Q: What does PBE0-D3(BJ) give for gaseous Sr(mmp)2 (mmp: 1-methoxy-2-methyl-2-propoxo)?
A: The d_min(Sr-O), central atom to ligand is 2.252 Å, the largest Sr-O separation between central Sr and a ligand O is 2.553 Å, the q(Sr) of the central atom, IAO is 1.85 e and the net atomic charge of the central strontium atom by Bader partitioning is 1.65 e.